Computed values

formula & symmetry & system & theory & remark & result & lab value \\
\hline
TlGeVCl₆ & P312, No. 149 & - & LDA & - & largest atomic spin magnetic moment 2.184 Bohr magnetons & - \\
K6Fe2O5 & Cm & - & r²SCAN & - & largest atomic spin magnetic moment 3.275 Bohr magnetons & - \\
Ga₂MnO₄ & C2/m, No. 12 & - & vdW-DF-cx & not the ground state & largest atomic spin magnetic moment 4.516 Bohr magnetons & Ga2MnO4 (cubic, Fd-3m): ordered moment 3.6 μB (for Mn, 4.2 K) \\
Mn₂CrSrF₈ & Cmmm, No. 65 & - & HSE & not the ground state & largest atomic spin magnetic moment 4.455 Bohr magnetons & - \\
CdCu₂GeTe₄ & I-42m, No. 121 & cadmium-site molybdenum (MoCd), substitution level 1/5 & r2SCAN50 & - & largest atomic spin magnetic moment 2.016 Bohr magnetons & - \\
NiCr₅S₈ (100) surface & P-1, No. 2 & film 10.1 angstroms in thickness & HSE & not the ground state & largest atomic spin magnetic moment 2.943 Bohr magnetons & - \\
CaMnF6 & Fm-3m & (001) surface, 4.0 Å film & PBEsol+U & - & largest atomic spin magnetic moment 2.840 Bohr magnetons & - \\
SnFe₂U₂ (100) surface & P4/mbm, No. 127 & film 3.6 angstroms in thickness & LDA & doubtful: differences from other cells or methods may come from unequal k-meshes, smearings or other settings & largest atomic spin magnetic moment 1.391 Bohr magnetons & - \\
RuBa₂LiO₆ (110) surface & Fm-3m, No. 225 & film 5.6 angstroms in thickness & HSE & - & largest atomic spin magnetic moment 0.514 Bohr magnetons & - \\
AlFeLa₂O₆ & C2/m, No. 12 & - & GGA-PBEsol & not the ground state & largest atomic spin magnetic moment 3.879 Bohr magnetons & - \\
ReK₃H₆ (110) surface & Fm-3m, No. 225 & film 9.0 angstroms in thickness & PBEsol+SOC & doubtful & largest atomic spin magnetic moment 1.150 Bohr magnetons; maximum on-site orbital magnetic moment (absolute value) 0.526 Bohr magnetons & - \\
V₂ZrHf₂Se₁₀ & C2/m, No. 12 & nanosheet, 2 layers thick & HSE06+D3(BJ) & - & largest atomic spin magnetic moment 1.692 Bohr magnetons & - \\
SnSr₂O₄ & P4₂/ncm, No. 138 & tin-site molybdenum (MoSn), substitution level 1/4 & GGA-PBEsol & doubtful: differences from other cells or methods may come from unequal k-meshes, smearings or other settings & largest atomic spin magnetic moment 1.113 Bohr magnetons & - \\
MnRbCl₃ & P4/mbm, No. 127 & - & WC & not the ground state & largest atomic spin magnetic moment 4.357 Bohr magnetons & MnRbCl3 (phase not stated): ordered moment 3.9 μB (for Mn, 4.2 K, from (100)+(003)+(101) magnetic lines, neutron diffraction) \\
MnCs₃I₅ & I4/mcm, No. 140 & - & r2SCAN+rVV10 & - & largest atomic spin magnetic moment 4.519 Bohr magnetons & - \\
MnK₂H₆ & Fm-3m, No. 225 & - & r2SCAN+SOC & - & largest atomic spin magnetic moment 3.140 Bohr magnetons; maximum on-site orbital magnetic moment (absolute value) 0.003 Bohr magnetons & - \\